First-principles data

r²SCAN gives an O atom (neighbours Ga at 1.86 Å (which has 4 O), Ga at 1.87 Å (3 O), Ga at 2.04 Å (4 O); 2.04 Å from the defect) at an O vacancy holding one H (charge 0; as H on metal; the missing O was bonded to 2 Ga and 1 Zn; nearest metals Ga at 1.7 Å, Zn at 2.0 Å, Ga at 2.3 Å, Zn at 3.0 Å and Zn at 3.4 Å) in InGaZnO4 in a low-density amorphous state at 5.24 g/cm³ (remark: a learned potential made the glass; it may ionize in a larger cell; this form is never the stable one in HSE06) a s-like net spin within the atom's PAW radius of 0.006 electrons and a p spin population ρp inside the atom's PAW sphere of 0.063 electrons. r²SCAN gives an O atom (neighbours Ga at 1.85 Å (which has 4 O), Ga at 1.85 Å (5 O), In at 2.12 Å (3 O); 4.66 Å from the defect) at an O vacancy holding one H (charge 0; as H on metal; the missing O was bonded to 1 In and 2 Ga; nearest metals Ga at 1.8 Å, Ga at 2.0 Å, In at 2.5 Å, In at 2.6 Å and Ga at 3.5 Å) in non-crystalline In–Ga–Zn oxide with [In]:[Ga]:[Zn] = 2:3:1 (remark: a learned potential made the glass; it may ionize in a larger cell; this form is never the stable one in HSE06) a s-like net spin within the atom's PAW radius of 0.009 electrons and a p spin population ρp inside the atom's PAW sphere of 0.038 electrons. HSE06 on r2SCAN geometries predicts that an O atom (neighbours Ga at 1.86 Å (which has 5 O), Ga at 1.91 Å (4 O), Ga at 1.97 Å (6 O); 2.93 Å from the defect) at an O vacancy with one H 3.3 Å away (charge 0; as H on metal; the missing O was bonded to 3 Ga; the metals nearest to the vacant site are Ga at 1.4 Å, Ga at 1.8 Å, Ga at 2.2 Å, Ga at 3.2 Å and Ga at 3.6 Å) in amorphous InGaO_x (In/Ga = 1/5) (remark: a learned potential made the glass; this form is never the stable one in HSE06) has a s-like net spin within the atom's PAW radius of 0.005 electrons and a p spin population ρp inside the atom's PAW sphere of 0.064 electrons.